Calculated properties

With ωB97X-D3(BJ), we obtain for the reactant complex (RC) of the protolysis Ti(CH₃O)F₃(g) + CH₃OH(g) → Ti(CH₃O)₂F₂(g) + HF(g) (singlet) a Ti-F internuclear distance for the bond broken in going from reactants to products of 1.80 Å, a Mayer bond order of the reaction's scissile Ti–F bond of 0.85, a H-O internuclear distance for the bond broken in going from reactants to products of 0.97 Å, a Mayer bond order of the reaction's scissile H–O bond of 0.95, a Ti–O separation for the bond created by the reaction of 2.27 Å and a Mayer bond order of the Ti–O bond formed in the reaction of 0.28. Calculations on the reactant complex of the gas-phase protolysis TiH2F2 + H2 → TiH3F + HF (singlet) with ωB97X-D3(BJ) yield a Ti-F internuclear distance for the bond broken in going from reactants to products of 1.75 Å, a Mayer bond order of the reaction's scissile Ti–F bond of 0.97, an interatomic distance for the H–H bond that undergoes cleavage of 0.76 Å, a Mayer bond order of the H-H bond cleaved in the reaction of 0.94, a Ti–H separation for the bond created by the reaction of 2.82 Å and a Mayer bond order of the Ti–H bond formed in the reaction of 0.06. Calculations on the protolysis reaction TiF₄(g) + CH₃C(O)OH(g) → Ti(CH₃C(O)O)F₃(g) + HF(g) with ωB97X-D3(BJ) yield a length of the reacting Ti–F bond in the first reactant of 1.74 Å, a Mayer bond order of the reacting Ti-F bond in the first reactant of 0.98, an atomic charge of Ti in the first reactant from Hirshfeld population analysis of 0.84 e, a separation between the H and O atoms of the second reactant's reacting bond of 0.97 Å and a Mayer bond index for the H-O bond that reacts in the second reactant of 0.95.